Relaxed structures from a DFT study of NH3 adsorbed on Ir(111) precovered with 2.5 Me-amd per nm²

They can include metastable forms and reference structures, such as a clean host or a free molecule. Learned potentials proposed many of the starting structures, and made any amorphous part.

A slab (C16H39Ir150N9), relaxed in rev-vdW-DF2 with the first 100 atoms held:
214
Lattice="13.643 0 0 -6.8215 11.8152 0 0 0 30" pbc="T T F"
Ir 1.364 0.788 6
Ir 4.093 0.788 6
Ir 6.821 0.788 6
Ir 9.55 0.788 6
Ir 12.279 0.788 6
Ir 0 3.151 6
Ir 2.729 3.151 6
Ir 5.457 3.151 6
Ir 8.186 3.151 6
Ir 10.914 3.151 6
Ir -1.364 5.514 6
Ir 1.364 5.514 6
Ir 4.093 5.514 6
Ir 6.822 5.514 6
Ir 9.55 5.514 6
Ir -2.729 7.877 6
Ir 0 7.877 6
Ir 2.729 7.877 6
Ir 5.457 7.877 6
Ir 8.186 7.877 6
Ir -4.093 10.24 6
Ir -1.364 10.24 6
Ir 1.364 10.24 6
Ir 4.093 10.24 6
Ir 6.822 10.24 6
Ir 0 0 8.228
Ir 2.729 0 8.228
Ir 5.457 0 8.228
Ir 8.186 0 8.228
Ir 10.914 0 8.228
Ir -1.364 2.363 8.228
Ir 1.364 2.363 8.228
Ir 4.093 2.363 8.228
Ir 6.822 2.363 8.228
Ir 9.55 2.363 8.228
Ir -2.729 4.726 8.228
Ir 0 4.726 8.228
Ir 2.729 4.726 8.228
Ir 5.457 4.726 8.228
Ir 8.186 4.726 8.228
Ir -4.093 7.089 8.228
Ir -1.364 7.089 8.228
Ir 1.364 7.089 8.228
Ir 4.093 7.089 8.228
Ir 6.821 7.089 8.228
Ir -5.457 9.452 8.228
Ir -2.729 9.452 8.228
Ir 0 9.452 8.228
Ir 2.729 9.452 8.228
Ir 5.457 9.452 8.228
Ir 0 1.575 10.456
Ir 2.729 1.575 10.456
Ir 5.457 1.575 10.456
Ir 8.186 1.575 10.456
Ir 10.914 1.575 10.456
Ir -1.364 3.938 10.456
Ir 1.364 3.938 10.456
Ir 4.093 3.938 10.456
Ir 6.822 3.938 10.456
Ir 9.55 3.938 10.456
Ir -2.729 6.301 10.456
Ir 0 6.301 10.456
Ir 2.729 6.301 10.456
Ir 5.457 6.301 10.456
Ir 8.186 6.301 10.456
Ir -4.093 8.665 10.456
Ir -1.364 8.665 10.456
Ir 1.364 8.665 10.456
Ir 4.093 8.665 10.456
Ir 6.821 8.665 10.456
Ir -5.457 11.027 10.456
Ir -2.729 11.027 10.456
Ir 0 11.027 10.456
Ir 2.729 11.027 10.456
Ir 5.457 11.027 10.456
Ir 1.364 0.788 12.684
Ir 4.093 0.788 12.684
Ir 6.821 0.788 12.684
Ir 9.55 0.788 12.684
Ir 12.279 0.788 12.684
Ir 0 3.151 12.684
Ir 2.729 3.151 12.684
Ir 5.457 3.151 12.684
Ir 8.186 3.151 12.684
Ir 10.914 3.151 12.684
Ir -1.364 5.514 12.684
Ir 1.364 5.514 12.684
Ir 4.093 5.514 12.684
Ir 6.822 5.514 12.684
Ir 9.55 5.514 12.684
Ir -2.729 7.877 12.684
Ir 0 7.877 12.684
Ir 2.729 7.877 12.684
Ir 5.457 7.877 12.684
Ir 8.186 7.877 12.684
Ir -4.093 10.24 12.684
Ir -1.364 10.24 12.684
Ir 1.364 10.24 12.684
Ir 4.093 10.24 12.684
Ir 6.822 10.24 12.684
Ir 2.748 0.003 14.942
Ir 4.104 2.346 14.94
Ir 1.365 2.359 14.9
Ir 6.806 2.355 14.914
Ir 9.564 2.353 14.914
Ir 12.263 2.353 14.905
Ir -2.728 4.724 14.885
Ir 0.003 4.744 14.91
Ir 2.732 4.722 14.881
Ir 5.463 4.74 14.911
Ir 8.184 4.742 14.912
Ir -1.349 7.081 14.911
Ir 1.366 7.09 14.906
Ir 4.112 7.083 14.917
Ir 6.821 7.088 14.909
Ir 9.535 7.083 14.914
Ir 0.016 9.438 14.91
Ir 2.72 9.435 14.913
Ir -5.452 9.455 14.879
Ir -2.726 9.47 14.914
Ir 5.456 9.47 14.915
Ir -1.367 11.814 14.908
Ir 1.367 11.814 14.877
Ir 4.096 11.813 14.906
Ir 6.81 11.809 14.916
Ir 0.003 1.606 17.05
Ir -1.388 8.662 17.049
Ir 0.035 11.02 17.047
Ir 2.708 11.018 17.05
Ir 2.689 1.602 17.134
Ir 8.19 1.56 17.061
Ir -1.373 3.94 17.059
Ir 6.836 3.912 17.053
Ir 9.553 3.942 17.057
Ir 1.371 3.955 17.062
Ir 4.085 3.956 17.063
Ir -2.729 6.298 17.057
Ir 2.749 6.278 17.051
Ir -4.106 8.668 17.063
Ir 4.096 8.662 17.064
Ir 6.831 8.693 17.051
Ir -5.465 11.009 17.067
Ir 5.478 1.569 17.195
Ir 10.914 1.578 17.203
Ir -0.01 6.309 17.203
Ir 5.462 6.299 17.197
Ir 8.184 6.295 17.207
Ir 1.356 8.66 17.195
Ir -2.717 11.014 17.199
Ir 5.462 11.037 17.196
N 5.494 1.342 19.258
N 11.01 1.395 19.26
N 2.524 1.65 19.277
N 5.646 6.285 19.257
N 7.99 6.313 19.264
N 0.12 6.461 19.258
N 1.276 8.498 19.254
N -2.448 11.104 19.269
N 5.36 11.18 19.255
H 10.272 3.34 19.431
H -1.204 4.859 19.441
H 3.599 5.898 19.417
H 10.056 6.045 19.42
H 6.73 9.611 19.421
H 1.881 10.489 19.447
H 1.538 1.8 19.513
H 6.004 3.347 19.531
H 2.858 0.744 19.634
H 3.097 2.416 19.642
H -3.741 9.497 19.555
C 5.162 0.199 19.867
C 11.518 0.333 19.897
C 6.816 6.374 19.903
C 0.793 7.427 19.895
C 6.149 2.384 20.045
H -2.062 9.135 20.001
C 1.891 9.563 20.042
C -2.844 9.921 20.031
H 7.241 2.218 20.114
C 10.419 2.457 20.069
C -0.459 5.385 20.056
C 4.423 6.25 20.055
C 9.208 6.302 20.071
C 5.994 10.133 20.051
H 0.303 4.635 20.349
H 2.95 9.337 20.274
H 4.145 7.257 20.424
H 5.262 9.375 20.394
H 9.424 2.172 20.461
H 9.424 7.294 20.511
H 11.071 2.744 20.913
H 4.507 5.561 20.915
H 9.158 5.553 20.881
H 6.528 10.543 20.927
H -0.965 5.765 20.961
H 1.346 9.755 20.981
H 5.724 2.461 21.062
H -3.087 10.165 21.08
C -1.141 11.742 21.265
C 11.322 0.221 21.395
H 6.635 0.442 21.424
C 6.814 6.556 21.407
C 1.029 7.287 21.386
H -0.971 10.668 21.402
H 10.37 0.674 21.698
H 1.142 6.231 21.66
H 5.913 7.082 21.74
H 7.683 7.139 21.732
H 1.941 7.811 21.691
H 4.49 10.989 21.714
H 6.85 5.585 21.931
H 4.98 0.26 22.05
H 12.125 0.734 21.952
H 0.19 7.695 21.975

A slab (C16H39Ir150N9), relaxed in rev-vdW-DF2 with the first 100 atoms held:
214
Lattice="13.643 0 0 -6.8215 11.8152 0 0 0 30" pbc="T T F"
Ir 1.364 0.788 6
Ir 4.093 0.788 6
Ir 6.821 0.788 6
Ir 9.55 0.788 6
Ir 12.279 0.788 6
Ir 0 3.151 6
Ir 2.729 3.151 6
Ir 5.457 3.151 6
Ir 8.186 3.151 6
Ir 10.914 3.151 6
Ir -1.364 5.514 6
Ir 1.364 5.514 6
Ir 4.093 5.514 6
Ir 6.822 5.514 6
Ir 9.55 5.514 6
Ir -2.729 7.877 6
Ir 0 7.877 6
Ir 2.729 7.877 6
Ir 5.457 7.877 6
Ir 8.186 7.877 6
Ir -4.093 10.24 6
Ir -1.364 10.24 6
Ir 1.364 10.24 6
Ir 4.093 10.24 6
Ir 6.822 10.24 6
Ir 0 0 8.228
Ir 2.729 0 8.228
Ir 5.457 0 8.228
Ir 8.186 0 8.228
Ir 10.914 0 8.228
Ir -1.364 2.363 8.228
Ir 1.364 2.363 8.228
Ir 4.093 2.363 8.228
Ir 6.822 2.363 8.228
Ir 9.55 2.363 8.228
Ir -2.729 4.726 8.228
Ir 0 4.726 8.228
Ir 2.729 4.726 8.228
Ir 5.457 4.726 8.228
Ir 8.186 4.726 8.228
Ir -4.093 7.089 8.228
Ir -1.364 7.089 8.228
Ir 1.364 7.089 8.228
Ir 4.093 7.089 8.228
Ir 6.821 7.089 8.228
Ir -5.457 9.452 8.228
Ir -2.729 9.452 8.228
Ir 0 9.452 8.228
Ir 2.729 9.452 8.228
Ir 5.457 9.452 8.228
Ir 0 1.575 10.456
Ir 2.729 1.575 10.456
Ir 5.457 1.575 10.456
Ir 8.186 1.575 10.456
Ir 10.914 1.575 10.456
Ir -1.364 3.938 10.456
Ir 1.364 3.938 10.456
Ir 4.093 3.938 10.456
Ir 6.822 3.938 10.456
Ir 9.55 3.938 10.456
Ir -2.729 6.301 10.456
Ir 0 6.301 10.456
Ir 2.729 6.301 10.456
Ir 5.457 6.301 10.456
Ir 8.186 6.301 10.456
Ir -4.093 8.665 10.456
Ir -1.364 8.665 10.456
Ir 1.364 8.665 10.456
Ir 4.093 8.665 10.456
Ir 6.821 8.665 10.456
Ir -5.457 11.027 10.456
Ir -2.729 11.027 10.456
Ir 0 11.027 10.456
Ir 2.729 11.027 10.456
Ir 5.457 11.027 10.456
Ir 1.364 0.788 12.684
Ir 4.093 0.788 12.684
Ir 6.821 0.788 12.684
Ir 9.55 0.788 12.684
Ir 12.279 0.788 12.684
Ir 0 3.151 12.684
Ir 2.729 3.151 12.684
Ir 5.457 3.151 12.684
Ir 8.186 3.151 12.684
Ir 10.914 3.151 12.684
Ir -1.364 5.514 12.684
Ir 1.364 5.514 12.684
Ir 4.093 5.514 12.684
Ir 6.822 5.514 12.684
Ir 9.55 5.514 12.684
Ir -2.729 7.877 12.684
Ir 0 7.877 12.684
Ir 2.729 7.877 12.684
Ir 5.457 7.877 12.684
Ir 8.186 7.877 12.684
Ir -4.093 10.24 12.684
Ir -1.364 10.24 12.684
Ir 1.364 10.24 12.684
Ir 4.093 10.24 12.684
Ir 6.822 10.24 12.684
Ir 5.457 0.019 14.907
Ir 8.19 0.003 14.879
Ir -1.363 2.36 14.879
Ir 1.366 2.36 14.882
Ir 4.095 2.361 14.907
Ir 6.81 2.353 14.913
Ir 9.549 2.387 14.916
Ir 0.003 4.749 14.914
Ir 2.74 4.714 14.917
Ir 5.445 4.714 14.911
Ir 8.185 4.728 14.907
Ir 10.898 4.721 14.915
Ir -1.352 7.083 14.915
Ir 1.362 7.086 14.907
Ir 4.093 7.086 14.871
Ir 6.84 7.078 14.908
Ir 9.533 7.098 14.947
Ir -2.741 9.441 14.906
Ir 0.018 9.443 14.909
Ir 2.718 9.44 14.92
Ir -5.455 9.451 14.928
Ir 5.458 9.458 14.902
Ir -4.104 11.804 14.906
Ir 4.104 11.809 14.905
Ir 6.829 11.797 14.943
Ir 6.822 3.929 17.04
Ir -2.709 6.307 17.049
Ir 2.755 6.296 17.048
Ir -1.369 8.691 17.049
Ir -2.697 11.047 17.048
Ir -0.008 1.608 17.068
Ir 2.702 1.575 17.051
Ir 8.197 1.561 17.066
Ir 10.919 1.574 17.063
Ir -1.353 3.918 17.059
Ir 1.356 3.921 17.068
Ir 5.435 6.312 17.056
Ir 4.095 8.634 17.069
Ir 6.782 8.642 17.058
Ir 0.012 11.033 17.054
Ir 2.719 11.045 17.061
Ir 5.439 11.021 17.147
Ir 5.467 1.582 17.202
Ir 4.095 3.936 17.194
Ir 9.556 3.939 17.193
Ir -0.006 6.304 17.19
Ir 8.176 6.288 17.189
Ir -4.078 8.695 17.192
Ir 1.356 8.666 17.204
Ir -5.423 11.032 17.194
N 8.075 6.018 19.237
N 0.075 6.454 19.249
N 5.374 1.755 19.258
N 4.177 3.769 19.252
N 9.41 4.097 19.253
N 1.271 8.468 19.263
N -4.008 8.927 19.254
N 5.409 10.883 19.292
N -5.191 10.951 19.284
H 6.8 0.242 19.433
H -1.377 4.965 19.415
H 3.419 5.707 19.438
H -3.182 7.016 19.443
H 0.579 0.94 19.466
H 10.946 2.714 19.518
H 7.192 7.893 19.469
H 4.731 10.159 19.549
H 2.028 10.403 19.458
H 6.354 10.609 19.596
H 5.137 11.78 19.705
C 4.692 2.714 19.895
C 8.581 4.95 19.866
C 0.755 7.406 19.895
C -4.415 10.028 19.887
C 1.351 0.377 20.014
H 2.239 1.038 20.049
C 3.489 4.788 20.039
C -0.593 5.421 20.038
C 7.229 6.929 20
C -3.201 7.964 20.001
C 6.03 0.72 20.054
C 10.053 3.063 20.059
H 6.187 6.558 20.065
H -2.152 8.307 20.094
C 1.895 9.504 20.078
H 9.393 2.184 20.197
H 2.454 4.477 20.285
H 0.102 4.609 20.327
H 2.897 9.191 20.438
H -1.5 11.741 20.361
H 6.526 1.136 20.948
H -1.072 5.834 20.942
H 0.989 0.189 21.041
H 10.371 3.446 21.043
H 4.029 5.03 20.971
H 7.622 7.107 21.017
H -3.616 7.764 21.005
H 1.275 9.776 20.951
C 8.169 4.679 21.299
C -3.967 10.241 21.32
C 4.473 2.597 21.391
C 0.966 7.276 21.391
H 8.226 3.608 21.523
H 7.133 5.001 21.461
H -2.944 9.87 21.459
H -3.977 11.299 21.596
H 4.541 1.555 21.721
H 3.48 2.973 21.665
H 0.937 6.226 21.702
H 1.94 7.684 21.682
H 5.218 3.179 21.961
H 8.803 5.213 22.026
H 0.193 7.819 21.962
H -4.614 9.7 22.032

A slab (C16H39Ir150N9), relaxed in rev-vdW-DF2 with the first 100 atoms held:
214
Lattice="13.643 0 0 -6.8215 11.8152 0 0 0 30" pbc="T T F"
Ir 1.364 0.788 6
Ir 4.093 0.788 6
Ir 6.821 0.788 6
Ir 9.55 0.788 6
Ir 12.279 0.788 6
Ir 0 3.151 6
Ir 2.729 3.151 6
Ir 5.457 3.151 6
Ir 8.186 3.151 6
Ir 10.914 3.151 6
Ir -1.364 5.514 6
Ir 1.364 5.514 6
Ir 4.093 5.514 6
Ir 6.822 5.514 6
Ir 9.55 5.514 6
Ir -2.729 7.877 6
Ir 0 7.877 6
Ir 2.729 7.877 6
Ir 5.457 7.877 6
Ir 8.186 7.877 6
Ir -4.093 10.24 6
Ir -1.364 10.24 6
Ir 1.364 10.24 6
Ir 4.093 10.24 6
Ir 6.822 10.24 6
Ir 0 0 8.228
Ir 2.729 0 8.228
Ir 5.457 0 8.228
Ir 8.186 0 8.228
Ir 10.914 0 8.228
Ir -1.364 2.363 8.228
Ir 1.364 2.363 8.228
Ir 4.093 2.363 8.228
Ir 6.822 2.363 8.228
Ir 9.55 2.363 8.228
Ir -2.729 4.726 8.228
Ir 0 4.726 8.228
Ir 2.729 4.726 8.228
Ir 5.457 4.726 8.228
Ir 8.186 4.726 8.228
Ir -4.093 7.089 8.228
Ir -1.364 7.089 8.228
Ir 1.364 7.089 8.228
Ir 4.093 7.089 8.228
Ir 6.821 7.089 8.228
Ir -5.457 9.452 8.228
Ir -2.729 9.452 8.228
Ir 0 9.452 8.228
Ir 2.729 9.452 8.228
Ir 5.457 9.452 8.228
Ir 0 1.575 10.456
Ir 2.729 1.575 10.456
Ir 5.457 1.575 10.456
Ir 8.186 1.575 10.456
Ir 10.914 1.575 10.456
Ir -1.364 3.938 10.456
Ir 1.364 3.938 10.456
Ir 4.093 3.938 10.456
Ir 6.822 3.938 10.456
Ir 9.55 3.938 10.456
Ir -2.729 6.301 10.456
Ir 0 6.301 10.456
Ir 2.729 6.301 10.456
Ir 5.457 6.301 10.456
Ir 8.186 6.301 10.456
Ir -4.093 8.665 10.456
Ir -1.364 8.665 10.456
Ir 1.364 8.665 10.456
Ir 4.093 8.665 10.456
Ir 6.821 8.665 10.456
Ir -5.457 11.027 10.456
Ir -2.729 11.027 10.456
Ir 0 11.027 10.456
Ir 2.729 11.027 10.456
Ir 5.457 11.027 10.456
Ir 1.364 0.788 12.684
Ir 4.093 0.788 12.684
Ir 6.821 0.788 12.684
Ir 9.55 0.788 12.684
Ir 12.279 0.788 12.684
Ir 0 3.151 12.684
Ir 2.729 3.151 12.684
Ir 5.457 3.151 12.684
Ir 8.186 3.151 12.684
Ir 10.914 3.151 12.684
Ir -1.364 5.514 12.684
Ir 1.364 5.514 12.684
Ir 4.093 5.514 12.684
Ir 6.822 5.514 12.684
Ir 9.55 5.514 12.684
Ir -2.729 7.877 12.684
Ir 0 7.877 12.684
Ir 2.729 7.877 12.684
Ir 5.457 7.877 12.684
Ir 8.186 7.877 12.684
Ir -4.093 10.24 12.684
Ir -1.364 10.24 12.684
Ir 1.364 10.24 12.684
Ir 4.093 10.24 12.684
Ir 6.822 10.24 12.684
Ir 2.746 0.004 14.943
Ir 5.454 0 14.908
Ir 4.1 2.347 14.943
Ir 1.368 2.359 14.899
Ir 6.808 2.352 14.916
Ir 9.563 2.355 14.914
Ir 12.259 2.352 14.904
Ir -2.731 4.744 14.916
Ir -0.001 4.725 14.87
Ir 2.731 4.74 14.917
Ir 5.461 4.723 14.882
Ir 8.188 4.741 14.91
Ir -4.09 7.09 14.91
Ir -1.382 7.083 14.914
Ir 1.366 7.089 14.907
Ir 4.079 7.081 14.912
Ir 6.839 7.082 14.914
Ir 0.015 9.438 14.913
Ir 2.721 9.437 14.91
Ir -5.454 9.455 14.879
Ir -2.723 9.473 14.917
Ir 5.456 9.467 14.911
Ir 1.367 11.813 14.879
Ir 4.097 11.812 14.905
Ir 6.807 11.808 14.917
Ir 9.531 3.911 17.049
Ir -0.021 6.28 17.048
Ir 0.031 11.019 17.046
Ir 0.002 1.603 17.052
Ir 2.69 1.606 17.13
Ir 8.192 1.559 17.064
Ir -1.348 3.942 17.058
Ir 6.819 3.944 17.064
Ir 1.335 3.959 17.061
Ir 4.112 3.959 17.061
Ir 5.457 6.3 17.058
Ir -4.101 8.693 17.054
Ir -1.362 8.661 17.063
Ir 4.122 8.67 17.056
Ir 6.831 8.668 17.058
Ir -5.472 11.008 17.068
Ir 2.704 11.02 17.051
Ir 5.477 1.571 17.206
Ir 10.915 1.581 17.191
Ir -2.737 6.295 17.195
Ir 2.735 6.306 17.201
Ir 8.186 6.299 17.205
Ir 1.373 8.66 17.192
Ir -2.719 11.021 17.202
Ir 5.462 11.037 17.2
N 11.038 1.43 19.244
N 5.261 11.151 19.25
N 5.479 1.331 19.279
N 2.497 1.705 19.271
N -2.908 6.289 19.254
N 8.391 6.302 19.264
N 2.619 6.457 19.258
N 1.501 8.514 19.25
N -2.533 11.13 19.273
H 10.606 3.463 19.433
H 3.882 4.805 19.43
H -0.867 5.865 19.413
H 6.331 6 19.428
H 0.888 10.504 19.414
H 1.81 2.434 19.489
H 6.274 3.248 19.505
H 6.528 9.511 19.477
H -3.979 9.638 19.484
H 2.167 0.798 19.616
H 3.42 1.929 19.664
C 5.045 0.22 19.901
C 11.439 0.324 19.881
C 9.566 6.373 19.901
C 1.984 7.447 19.896
C 10.549 2.55 20.044
C -1.681 6.246 20.048
C 0.948 9.605 20.046
C 5.718 10.008 20.033
C 6.255 2.296 20.057
C 3.192 5.384 20.064
C 7.174 6.287 20.073
C -3.139 10.057 20.06
H 7.307 1.971 20.173
H -2.427 9.23 20.241
H 4.912 9.258 20.167
H 9.49 2.418 20.336
H 2.412 4.687 20.431
H -1.379 7.253 20.396
H -0.077 9.373 20.393
H 6.941 7.284 20.491
H 11.162 2.705 20.949
H -1.774 5.573 20.918
H 7.239 5.556 20.899
H 3.762 5.772 20.926
H 1.581 9.846 20.919
H 6.112 10.309 21.018
H -3.531 10.419 21.028
H 5.817 2.478 21.054
C 5.409 0.02 21.358
C 11.122 0.17 21.355
C 9.569 6.563 21.404
C 1.796 7.345 21.396
H 6.451 0.321 21.53
H 10.25 0.771 21.63
H 4.073 10.937 21.587
H 1.669 6.3 21.702
H -3.171 7.086 21.734
H 8.703 7.153 21.724
H 0.91 7.898 21.723
H -1.513 10.788 21.656
H 9.527 5.596 21.935
H 2.666 7.748 21.944
H 11.963 0.479 21.998
H 4.778 0.626 22.03

A slab (C16H39Ir150N9), relaxed in rev-vdW-DF2 with the first 100 atoms held:
214
Lattice="13.643 0 0 -6.8215 11.8152 0 0 0 30" pbc="T T F"
Ir 1.364 0.788 6
Ir 4.093 0.788 6
Ir 6.821 0.788 6
Ir 9.55 0.788 6
Ir 12.279 0.788 6
Ir 0 3.151 6
Ir 2.729 3.151 6
Ir 5.457 3.151 6
Ir 8.186 3.151 6
Ir 10.914 3.151 6
Ir -1.364 5.514 6
Ir 1.364 5.514 6
Ir 4.093 5.514 6
Ir 6.822 5.514 6
Ir 9.55 5.514 6
Ir -2.729 7.877 6
Ir 0 7.877 6
Ir 2.729 7.877 6
Ir 5.457 7.877 6
Ir 8.186 7.877 6
Ir -4.093 10.24 6
Ir -1.364 10.24 6
Ir 1.364 10.24 6
Ir 4.093 10.24 6
Ir 6.822 10.24 6
Ir 0 0 8.228
Ir 2.729 0 8.228
Ir 5.457 0 8.228
Ir 8.186 0 8.228
Ir 10.914 0 8.228
Ir -1.364 2.363 8.228
Ir 1.364 2.363 8.228
Ir 4.093 2.363 8.228
Ir 6.822 2.363 8.228
Ir 9.55 2.363 8.228
Ir -2.729 4.726 8.228
Ir 0 4.726 8.228
Ir 2.729 4.726 8.228
Ir 5.457 4.726 8.228
Ir 8.186 4.726 8.228
Ir -4.093 7.089 8.228
Ir -1.364 7.089 8.228
Ir 1.364 7.089 8.228
Ir 4.093 7.089 8.228
Ir 6.821 7.089 8.228
Ir -5.457 9.452 8.228
Ir -2.729 9.452 8.228
Ir 0 9.452 8.228
Ir 2.729 9.452 8.228
Ir 5.457 9.452 8.228
Ir 0 1.575 10.456
Ir 2.729 1.575 10.456
Ir 5.457 1.575 10.456
Ir 8.186 1.575 10.456
Ir 10.914 1.575 10.456
Ir -1.364 3.938 10.456
Ir 1.364 3.938 10.456
Ir 4.093 3.938 10.456
Ir 6.822 3.938 10.456
Ir 9.55 3.938 10.456
Ir -2.729 6.301 10.456
Ir 0 6.301 10.456
Ir 2.729 6.301 10.456
Ir 5.457 6.301 10.456
Ir 8.186 6.301 10.456
Ir -4.093 8.665 10.456
Ir -1.364 8.665 10.456
Ir 1.364 8.665 10.456
Ir 4.093 8.665 10.456
Ir 6.821 8.665 10.456
Ir -5.457 11.027 10.456
Ir -2.729 11.027 10.456
Ir 0 11.027 10.456
Ir 2.729 11.027 10.456
Ir 5.457 11.027 10.456
Ir 1.364 0.788 12.684
Ir 4.093 0.788 12.684
Ir 6.821 0.788 12.684
Ir 9.55 0.788 12.684
Ir 12.279 0.788 12.684
Ir 0 3.151 12.684
Ir 2.729 3.151 12.684
Ir 5.457 3.151 12.684
Ir 8.186 3.151 12.684
Ir 10.914 3.151 12.684
Ir -1.364 5.514 12.684
Ir 1.364 5.514 12.684
Ir 4.093 5.514 12.684
Ir 6.822 5.514 12.684
Ir 9.55 5.514 12.684
Ir -2.729 7.877 12.684
Ir 0 7.877 12.684
Ir 2.729 7.877 12.684
Ir 5.457 7.877 12.684
Ir 8.186 7.877 12.684
Ir -4.093 10.24 12.684
Ir -1.364 10.24 12.684
Ir 1.364 10.24 12.684
Ir 4.093 10.24 12.684
Ir 6.822 10.24 12.684
Ir 10.913 0.008 14.908
Ir 1.364 2.363 14.879
Ir 4.094 2.365 14.902
Ir 6.82 2.366 14.875
Ir 9.567 2.351 14.915
Ir -2.723 4.721 14.924
Ir -0.008 4.713 14.907
Ir 2.744 4.742 14.94
Ir 5.451 4.741 14.944
Ir 8.186 4.726 14.88
Ir -4.076 7.078 14.909
Ir -1.378 7.08 14.907
Ir 1.382 7.077 14.907
Ir 4.098 7.09 14.913
Ir 6.803 7.081 14.915
Ir -5.455 9.448 14.88
Ir -2.722 9.464 14.916
Ir -0.002 9.465 14.909
Ir 2.73 9.451 14.876
Ir 5.46 9.474 14.917
Ir -4.074 11.804 14.907
Ir -1.366 11.811 14.908
Ir 1.346 11.808 14.915
Ir 6.802 11.811 14.909
Ir 12.262 2.37 14.955
Ir 0.022 6.322 17.041
Ir 2.707 11.002 17.046
Ir 0.046 1.582 17.059
Ir 2.708 1.563 17.058
Ir 5.48 1.592 17.052
Ir 8.156 1.586 17.064
Ir 1.369 3.922 17.06
Ir 4.091 3.893 17.134
Ir 6.852 3.924 17.074
Ir 9.503 3.934 17.059
Ir 8.188 6.298 17.058
Ir -1.358 8.633 17.058
Ir -4.113 8.664 17.056
Ir 1.372 8.671 17.056
Ir 4.083 8.709 17.055
Ir 6.84 8.669 17.06
Ir -5.46 11.02 17.055
Ir 10.897 1.57 17.185
Ir -1.34 3.965 17.194
Ir -2.719 6.293 17.197
Ir 2.734 6.329 17.193
Ir 5.468 6.321 17.198
Ir -2.734 11.018 17.189
Ir -0.013 11.013 17.199
Ir 5.455 11.045 17.198
N 10.831 1.36 19.237
N -2.554 11.014 19.248
N 4.088 3.682 19.274
N -1.267 4.213 19.251
N -2.589 6.144 19.255
N 5.272 6.435 19.268
N 2.931 6.461 19.266
N -0.212 10.982 19.255
N 5.33 11.245 19.255
H -0.321 2.358 19.446
H 9.948 3.248 19.414
H 1.843 10.634 19.417
H -4.608 10.679 19.402
H 3.712 2.754 19.493
H 7.267 5.866 19.498
H 0.879 6.18 19.493
H -4.046 7.625 19.458
H 6.79 9.771 19.465
H 5.048 3.766 19.623
H 3.488 4.424 19.658
C 11.377 0.323 19.882
C -1.808 5.261 19.887
C 4.109 6.647 19.89
C -1.384 11.068 19.894
C 10.026 2.315 19.994
C -0.433 3.291 20.017
C 1.703 6.678 20.027
C -3.219 7.2 20.045
C -3.781 11.021 20.041
H 8.992 1.952 20.141
C 6.499 6.413 20.066
H 1.441 7.753 20.084
C 5.98 10.217 20.06
C 1.001 10.917 20.066
H 0.588 3.696 20.172
H 6.893 7.43 20.25
H -2.512 8.026 20.258
H 5.275 9.403 20.313
H 2.776 0.224 20.388
H 8.062 0.081 20.518
H 0.92 10.162 20.869
H -3.719 10.344 20.911
H 10.475 2.558 20.972
H -0.878 3.044 20.996
H 6.355 5.898 21.032
H 1.763 6.261 21.047
H -3.633 6.814 20.993
H 6.416 10.627 20.988
C 4.095 7.082 21.342
C 11.109 0.135 21.362
C -1.515 5.474 21.358
C -1.387 11.238 21.4
H 3.331 7.857 21.493
H -0.551 5.037 21.638
H -1.477 6.544 21.592
H 5.061 7.495 21.646
H 4.235 10.883 21.611
H 10.159 0.593 21.654
H -2.26 11.81 21.73
H -0.49 11.767 21.738
H -1.414 10.262 21.916
H 11.905 0.582 21.981
H -2.291 5.019 21.998
H 3.855 6.248 22.024
